formula	symmetry	system	functional	remark	result
intermetallic SrPdAl3	-	film, in (100) orientation,, around 13 Å in thickness	mBEEF	-	computed bandgap 0.00 eV
ScCrO3	Pnma	(001) surface, 5.0 Å film	PBEsol+DMFT	not the ground state	maximum dynamically screened moment of a d shell in the paramagnetic state 2.856 μ_B; largest instantaneous d-shell magnetic moment 3.009 μ_B
rocksalt ScS	#225	-	HSE06 hybrid DFT	-	near-Fermi-level density of states (DOS, window half-width ≈ 0.4 eV) 0.400 states/eV per atom
monoclinic Pt2TaS3Se3	#8	-	rVV10	-	formation enthalpy -0.53 eV per atom